{"formula": "Zn2Si2AsP3", "sg": "C2, no. 5", "xc": "r2SCAN+rVV10", "V/N [A^3/atom]": 19.4}
{"formula": "Ho5Pt2Bi", "sg": "I4/mcm", "xc": "r2SCAN+rVV10", "V/N [A^3/atom]": 25.1}
{"formula": "VSb3O7", "sg": "P-1, no. 2", "xc": "GGA-PBEsol", "V/N [A^3/atom]": 15.4}
{"formula": "Ni2PdSi4", "sg": "C2/m, no. 12", "xc": "r²SCAN", "V/N [A^3/atom]": 13.4}